DFT results

HSE predicts that Ag2ZnSiO4 in P21/c has a computed energy band gap of 2.12 eV.
r²SCAN predicts that ScAsO3 in R-3 has a computed energy band gap of 3.11 eV.
rev-vdW-DF2 gives CAsOF7 in P-1 a computed energy band gap of 4.96 eV.
HSE gives CaY2S4 in Fd-3m a computed energy band gap of 3.53 eV.
DD-RSH-CAM with spin-orbit coupling predicts that Ag2In2SeS3 in C2 has a computed energy band gap of 1.76 eV.
r2SCAN+rVV10 gives Ba(IO3)2 in C2/c a computed energy band gap of 4.03 eV.
HSE predicts that Nd2MoO6 in C2/c (remark: 4f levels left out) has a computed energy band gap of 3.48 eV.
r2SCAN+rVV10 predicts that Tl2PdAs4Se6S2 in P-1 has a computed energy band gap of 0.97 eV.
r2SCAN+rVV10 predicts that Cu3PO4 in P-3m1 has a computed energy band gap of 0.64 eV.
HSE gives PbBi2MgTi2O9 in Cm a computed energy band gap of 3.24 eV.
G0W0 from HSE06 with spin-orbit coupling gives Cd2Ge2AsP3 in C2 (start: HSE06) a computed energy band gap of 1.49 eV.
r2SCANh predicts that SrSc4O6 in Cmcm has a computed energy band gap of 0.00 eV.